Computed values

| Compound | Symmetry | Method | Remark | Highest optical phonon frequency at Γ [cm⁻¹] |
|---|---|---|---|---|
| Ba1 Ge1 P1 Rh2 | I4mm | GGA-PBEsol | without LO-TO splitting | 351 |